DFT results

Compound, System, Functional, net Bader charge on Ti in the ground state [e], Bader charge difference Δq of Ti (defective minus pristine crystal) [e]
rutile TiO2, "Ta replacing Ti, charge +1, atom: Ti with 6 O at 1.94 to 1.99 Å, 4.6 Å from the defect", r2SCAN, 2.34, 0.00